Simulation summary

With PET-OMat-S (machine-learned potential), we obtain for Mg3Te2Se in Immm a G$_{VRH}$ of 33.38 GPa, a modulus of elasticity (Hill average) of 81.71 GPa, a ΔE$_{mix}$ vs. Fm$\bar{3}$m MgSe and Fm$\bar{3}$m MgTe of 22.14 meV/atom, a Poisson's ratio from the Hill-averaged bulk and shear moduli of 0.224, a longitudinal wave velocity of the polycrystalline aggregate of 4.540 km/s and a transverse sound velocity v$_t$ of the polycrystalline aggregate of 2.708 km/s.
Calculations on Al1 Pd3 Sc2 in P$\bar{3}$m1 with PET-OMat-S (machine-learned potential) yield a G$_{VRH}$ of 24.12 GPa, a modulus of elasticity (Hill average) of 67.82 GPa, a second-order elastic constant C$_{11}$ of 163.2 GPa, a second-order elastic constant C$_{12}$ of 102.7 GPa, a second-order elastic constant C$_{13}$ of 90.84 GPa and a second-order elastic constant C$_{33}$ of 187.0 GPa.
With MACE-MPA-0+D3(BJ) (machine-learned potential), we obtain for Bi1 La1 O6 Pb1 Sn1 in R3 a G$_{VRH}$ of 25.15 GPa, a modulus of elasticity (Hill average) of 68.40 GPa, a second-order elastic constant C$_{11}$ of 141.2 GPa, a second-order elastic constant C$_{12}$ of 85.99 GPa, a second-order elastic constant C$_{13}$ of 71.51 GPa and a second-order elastic constant C$_{33}$ of 72.70 GPa.
Calculations on Ni1 Pt1 Rh6 in Cmmm with PET-OMat-S (machine-learned potential) yield a G$_{VRH}$ of 127.5 GPa, a modulus of elasticity (Hill average) of 324.9 GPa, a Γ-point frequency of the computational cell's topmost phonon branch of 243.9 cm^-1, a ΔE$_{mix}$ vs. I4/mmm Rh$_3$Ni and I4/mmm Rh$_3$Pt of 8.783 meV/atom, a Poisson's ratio from the Hill-averaged bulk and shear moduli of 0.274 and a longitudinal wave velocity of the polycrystalline aggregate of 5.608 km/s.
With PET-MAD-S 1.6 (machine-learned potential), we obtain for Bi2 In1 Pd4 Sb1 in Imm2 a G$_{VRH}$ of 18.13 GPa, a modulus of elasticity (Hill average) of 51.05 GPa, a Γ-point frequency of the computational cell's topmost phonon branch of 186.2 cm^-1, a ΔE$_{mix}$ vs. Imm2 InPd$_4$Sb$_3$ and Imm2 InPd$_4$Bi$_3$ of 3.383 meV/atom, a Poisson's ratio from the Hill-averaged bulk and shear moduli of 0.408 and a longitudinal wave velocity of the polycrystalline aggregate of 3.341 km/s.
Calculations on Co5 Cu2 O2 Pd1 in I4/mmm with SevenNet-0 (machine-learned potential) (remark: doubtful: it relaxed to a cell whose proportions differ from the given one's by over 8%) yield a G$_{VRH}$ of 151.1 GPa, a modulus of elasticity (Hill average) of 416.0 GPa, a Γ-point frequency of the computational cell's topmost phonon branch of 1072 cm^-1, a ΔE$_{mix}$ vs. Pm$\bar{3}$m Pd$_3$CuO and Pm$\bar{3}$m Co$_3$CuO of -129.1 meV/atom, a Poisson's ratio from the Hill-averaged bulk and shear moduli of 0.376 and a longitudinal wave velocity of the polycrystalline aggregate of 9.019 km/s.
Calculations on AlTaO4 in P2/c with MACE-MPA-0 (machine-learned potential) yield a G$_{VRH}$ of 93.83 GPa, a modulus of elasticity (Hill average) of 243.0 GPa, a Poisson's ratio from the Hill-averaged bulk and shear moduli of 0.295, a longitudinal wave velocity of the polycrystalline aggregate of 6.661 km/s, a transverse sound velocity v$_t$ of the polycrystalline aggregate of 3.592 km/s and a θ$_D$^el of 547.8 K.
Calculations on TiNiSi-type LaPdSn with PET-MAD-S 1.6 (machine-learned potential) yield a G$_{VRH}$ of 26.75 GPa, a modulus of elasticity (Hill average) of 70.69 GPa, a Poisson's ratio from the Hill-averaged bulk and shear moduli of 0.321, a longitudinal wave velocity of the polycrystalline aggregate of 3.517 km/s, a transverse sound velocity v$_t$ of the polycrystalline aggregate of 1.804 km/s and a θ$_D$^el of 207.1 K.